- Zr3B3N (space group Cmcm, No. 63): PBEsol D_calc 6.60 g/cm³, energy relative to competing phases 38 meV/atom, density of states at the Fermi level 0.27 per eV per atom
- LiHf3S6 (space group P-3m1, No. 164): r2SCAN+rVV10 plasma energy along the b direction 3.35 eV, plasma energy along the c direction 0.24 eV, maximum plasma frequency over all directions 3.35 eV
- KNa8V3O3S9 (space group Cc, No. 9): HSE06 calculated band gap E_g 2.94 eV
- AlSiCN (space group P3m1): r2SCAN+U bulk modulus 217 GPa
- Cs12BaSn5I12 (space group P3m1, No. 156), wavelength: 555, thickness: 200: r2SCAN color coordinate b* 20, chroma 20, solar-weighted absorptance of a planar surface 73 %, visible light transmittance of a film 200 nm thick 6 %, width of the spectral range with hyperbolic behavior 0.20 eV, difference in reflectivity between polarization directions at a wavelength of 555 nm 2 points
- LiCa3Ni8O16 (space group Pm, No. 6): r2SCAN D_calc 5.35 g/cm³, energy relative to competing phases 23 meV/atom, cohesive energy 4.84 eV/atom, density of states at the Fermi level 0.12 per eV per atom
- In5O2 (space group P-3m1, No. 164): r2SCAN D_calc 7.02 g/cm³, cohesive energy 3.37 eV/atom, density of states at the Fermi level 0.325 per eV per atom
- NaMgTl (space group P4/nmm): r2SCAN D_calc 5.13 g/cm³, cohesive energy 1.70 eV/atom, density of states at the Fermi level 0.561 per eV per atom
- SrFe2Al4Si2 (space group P4/mmm, No. 123): r2SCAN, with independent particles film k at 365 nm 2.40, film refractive index at 365 nm 2.66
- La2BiTh2O3NTe (space group Pmm2, No. 25), temperature: 300: Boltzmann equation in PET-MAD, on a structure that the potential relaxed and DFT didn't off-diagonal fraction κ_OD/κ_L at 300 K (phonon Boltzmann transport, MLFF) 2.00 %, fraction of the scattering of heat-carrying phonons arising from four-phonon (4ph) processes at 300 K in a Boltzmann transport calculation with a machine learning interatomic potential (MLIP) 11.0 %, κ-weighted median phonon MFP (MLIP, BTE, 300 K) 26.8 nm, κ_L along a at 300 K (MLIP, BTE) 9.93 W/(m K), κ_lat along the b axis at 300 K from the phonon Boltzmann equation with a machine-learned potential 9.93 W/(m K), lattice thermal conductivity along the c axis at 300 K (BTE, MLIP) 1.59 W/(m K)
- ordered ZnGa0.5Al0.5 (space group R-3m, No. 166): r2SCAN+rVV10, from the Fermi surface direction-averaged plasma frequency 9.59 eV
- Re3CN (space group P6_3mc, No. 186): r2SCAN cell volume per atom 10.9 Å3/atom
- Ag2PdO3 (space group R3c, No. 161), temperature: 900, bands: hse06, carriers: electrons, doping: 19: phonons at Γ and the response to a field (r2SCAN) zero-frequency dielectric constant ε(0) given to AMSET 15.5, ħω_po 32 meV
- La2NdTe3 (space group P-62m, No. 189): r2SCAN, for the best-conducting or the mean polarisation ħω at interband Im ε = 1 (best-conducting or mean polarization) 0.97 eV, lowest plasmon energy (best-conducting or mean polarization) 0.55 eV
- AlIr3S6 (space group R3), temperature: 300: Boltzmann equation in PET-MAD, on a structure that the potential relaxed and DFT didn't off-diagonal fraction κ_OD/κ_L at 300 K (phonon Boltzmann transport, MLFF) 0.69 %, fraction of the scattering of heat-carrying phonons arising from four-phonon (4ph) processes at 300 K in a Boltzmann transport calculation with a machine learning interatomic potential (MLIP) 1.9 %, κ-weighted median phonon MFP (MLIP, BTE, 300 K) 129.8 nm, κ_L along a at 300 K (MLIP, BTE) 15.44 W/(m K), κ_lat along the b axis at 300 K from the phonon Boltzmann equation with a machine-learned potential 15.44 W/(m K), lattice thermal conductivity along the c axis at 300 K (BTE, MLIP) 13.99 W/(m K)
- (110) (NO)F·4HF surface (space group Cc, No. 9): r2SCAN+rVV10 γ_surf 0.21 J/m^2
- Sc3B3N (space group P-3m1, No. 164), spin-orbit: if heavy: r2SCAN ρ(300 K) for 8 nm × 8 nm wire (r2SCAN, SOC-corrected where applicable) 33.4 uOhm cm
- ThCr2Si2-type BaRu2As2: r2SCAN cell volume per atom 21.6 Å3/atom
- Li3MgS8 (space group R-3, No. 148), wavelength: 633, thickness: 10: r2SCAN, from the optical spectrum intraband plasma frequency 1.41 eV
- Cd4Mn5SbTe8 (space group I-4m2, No. 119): r2SCAN+rVV10 max. atomic moment 4.35 μ_B, magnetisation μ_0M 0.28 T, absolute value of the spin polarization at E_F 100 %, energy of the lowest non-ferromagnetic order relative to the ferromagnetic state -9 meV per magnetic atom
- lanthanum gadolinium oxide (space group Pna2_1, No. 33): derived from displacements and Berry phases for the dielectric response (r2SCAN) mean infrared-active phonon frequency 77 cm⁻¹
- LiZrSe2 (space group I4_1/amd, No. 141): PBEsol calculated band gap E_g 0.00 eV
- PdPtSe3 (space group P2/c): r2SCAN+rVV10 formation energy -0.25 eV/atom
- MnAlSi (space group C2/c, No. 15): r2SCAN+rVV10 formation energy -0.24 eV/atom
- Sr2Zr7O16 (space group P-1, No. 2): r2SCAN formation energy -3.63 eV/atom
- TiNbO2 (space group R-3m): r2SCAN modulus of elasticity in shear 115 GPa, Young modulus 297 GPa
- AlW(BO3)2 (space group R-3, No. 148): r2SCAN+U net magnetic moment μ 0.00 μB per atom
- CaCu3O4 (space group Pm-3n, No. 223): Meep, on r2SCAN+U with the gap of HSE06 wire-grid extinction ratio (ER) at λ = 248 nm 14.5 dB, wire-grid polarizer transmittance at 248 nm 58 %
- Cd2In4Sn2AsP7 (space group Cm, No. 8), temperature: 300: r2SCAN+rVV10 lattice thermal conductivity along the most conductive direction at 300 K (BTE, r2SCAN) 21.88 W/(m K), isotropic average of the lattice thermal conductivity tensor at 300 K without isotopic disorder (phonon Boltzmann equation, r2SCAN meta-GGA) 21.34 W/(m K), four-phonon contribution to the total scattering rate of heat-carrying phonons at 300 K (BTE, r2SCAN) 21.9 %, phonon mean free path at 50% cumulative lattice thermal conductivity at 300 K (BTE, r2SCAN) 354.8 nm, κ_ph,a (300 K, r2SCAN BTE) 21.18 W/(m K), r2SCAN lattice thermal conductivity κ_L in the b direction at 300 K from the phonon Boltzmann equation 20.30 W/(m K)
- Li2B4O7 (space group I41cd): r2SCAN D_calc 2.40 g/cm³, energy relative to competing phases 1 meV/atom, cohesive energy 6.27 eV/atom [observed: density = 2.437 g/cm³ (diomignite, calculated from X-ray cell)]
- Nd2BiHfO4 (space group P4/mmm, No. 123): r2SCAN formation energy -3.06 eV/atom
- KNa2Pb3Mg3In3Se12 (space group Imma, No. 74): r2SCAN optical permittivity ε_opt 11.82, frequency of the lowest-lying optical mode 29 cm⁻¹, wavenumber of the highest vibrational mode at the Brillouin zone center with TO–LO splitting 280 cm⁻¹, mean Born effective charge Z* of indium 5.56 e, maximum principal refractive index n_max 3.62